Simulation summary

Within PBEsol at r2SCAN's lattice, a B–O defect pair (BSi–ON) in sinoite (disilicon dinitride oxide) (C1 geometry, q = 0) is found to have a B–O bond length at the defect of 1.387 Å and an interatomic distance d_O–Si from the defect O, averaged over 2 adjacent Si atoms of 1.654 Å.